At the mBEEF level, Sr2La2MgIn3 (R3m, #160) (remark: doubtful: it includes the strain energy of another functional's geometry) shows an energy of mixing from La4MgIn3 and Sr4MgIn3 in the R-3m structure of 16.90 meV/atom.

According to mBEEF, SrLa3MgIn3 (R3m, #160) (remark: doubtful: it includes the strain energy of another functional's geometry) has an energy of mixing from La4MgIn3 and Sr4MgIn3 in the R-3m structure of -2.957 meV/atom.